At the harmonic transition-state theory on RPBE//rev-vdW-DF2 level, the reaction Ru(cymene)(chd)* → Ru(cyclo[C(C(CH3)2)CHCHC(CH3)CHCH])(chd)* + H* on Ru(0001) precovered with 5.0 O per nm² (1.59 nm² cell, chd: 1,3-cyclohexadiene, cymene: p-cymene) (remark: may be too fast, as any rise to the separated fragments isn't counted; the reactant is unbound in this method, so this means little) shows a log10 of the forward rate constant in s⁻¹ at 200 °C of -3.9, a log10 of the forward rate constant in s⁻¹ at 300 °C of -1.0 and a log10 of the forward rate constant in s⁻¹ at 400 °C of 1.0. According to harmonic transition-state theory on rev-vdW-DF2, RuO2* dissociation to RuO* + O* on the RuAl(110) surface exposing both Al and Ru (remark: this method missed its lab check on barriers) has a log10 of the forward rate constant in s⁻¹ at 200 °C of 9.8, a log10 of the forward rate constant in s⁻¹ at 300 °C of 10.4, a log10 of the forward rate constant in s⁻¹ at 400 °C of 10.8, a log10 kb (s⁻¹ per site, unit coverages) at 300 °C of 7.6 and a log10 of the reactive sticking coefficient at 300 °C of 0.0. According to harmonic transition-state theory on optB88-vdW//rev-vdW-DF2, CH2CH* dissociation into CH2* and CH* on Rh(100) (remark: the same calculation in rev-vdW-DF2 missed its lab check on barriers) has a log10 of the forward rate constant in s⁻¹ at 200 °C of 1.8, a log10 of the forward rate constant in s⁻¹ at 300 °C of 3.8, a log10 of the forward rate constant in s⁻¹ at 400 °C of 5.2 and a log10 kb (s⁻¹ per site, unit coverages) at 300 °C of 0.4. At the harmonic transition-state theory on RPBE//rev-vdW-DF2 level, H–H bond breaking (H2* → 2 H*) on Mo(110) at an acac precoverage of 2.3 per nm² (1.75 nm² cell, acac: acetylacetonate) (remark: the layer has a lower arrangement that the search missed) shows a log10 of the forward rate constant in s⁻¹ at 200 °C of 13.0, a log10 of the forward rate constant in s⁻¹ at 300 °C of 13.1, a log10 of the forward rate constant in s⁻¹ at 400 °C of 13.1, a log10 kb (s⁻¹ per site, unit coverages) at 300 °C of 7.1 and a log10 of the reactive sticking coefficient at 300 °C, neglecting site blocking by the layer of -1.1. According to harmonic transition-state theory on optB88-vdW//rev-vdW-DF2, the reaction Ir(EtCp)(cod)* + O* → Ir(cyclo[C(CH2CH2)CHCHCHCH])(cod)* + OH* on Ir(100) (cod: 1,5-cyclooctadiene) (remark: the same calculation in rev-vdW-DF2 missed its lab check on barriers; a lower path, on which other bonds change too, may exist) has a lg(kf/s⁻¹) at 200 °C, site-normalised, unit coverages of 2.2, a lg(kf/s⁻¹) at 300 °C, site-normalised, unit coverages of 3.9 and a lg(kf/s⁻¹) at 400 °C, site-normalised, unit coverages of 5.2. According to harmonic transition-state theory on rev-vdW-DF2, the reaction CuCl* → Cu* + Cl* on Al-terminated θ-CuAl2(001) precovered with 19.2 H per nm² (1.46 nm² cell) (remark: this method missed its lab check on clean surfaces' barriers; the barrier may be too high, as the path starts above the reactants' lowest state; the saddle has no imaginary mode on a rigid slab; the surface itself rearranges; the layer rearranges into a higher form than its reference, and a lower one may exist; the saddle is mainly another motion than the bond's breaking) has a log10 of the forward rate constant in s⁻¹ at 200 °C of 5.0, a log10 of the forward rate constant in s⁻¹ at 300 °C of 6.2, a log10 of the forward rate constant in s⁻¹ at 400 °C of 7.1 and a log10 of the reactive sticking coefficient at 300 °C, neglecting site blocking by the layer of 0.0.